Simulation summary

formula	symmetry	functional	formation energy [eV per atom]
Zr2Nb2Tl2C3	P-3m1	r2SCAN+rVV10	-0.60
BeKP	P4/nmm	r2SCAN+rVV10	-0.51